DFT results

| formula | system | theory | remark | mean electrostatic potential at the atomic positions in layer 2 referenced to that in layer 1 (bottom layer counted first) [mV] | mean electrostatic potential at the atomic positions in layer 3 referenced to that in layer 2 (bottom layer counted first) [mV] | mean electrostatic potential at the atomic positions in layer 4 referenced to that in layer 3 (bottom layer counted first) [mV] | mean electrostatic potential at the atomic positions in layer 5 referenced to that in layer 4 (bottom layer counted first) [mV] |
|---|---|---|---|---|---|---|---|
| a 5-layer stack of WSe2 in AbA BcB CaC AbA CaC stacking | sites lettered from the bottom, anions in capitals | optB86b-vdW | not checked against measurements | -41.2 | -50.8 | -49.2 | 39.3 |
| 5-ML MoS2 with AbA/BaB/AcA/BaB/AbA interlayer registry | sites lettered from the bottom, anions in capitals | optB86b-vdW | not checked against measurements | 7.8 | -56.1 | 56.1 | -7.8 |
| 5-layer stack of BN in Ab Bc Ca Ac Ca stacking | sites lettered from the bottom, anions in capitals | DFT (LDA) | not checked against measurements | 163.3 | 145.6 | 4.2 | -16.8 |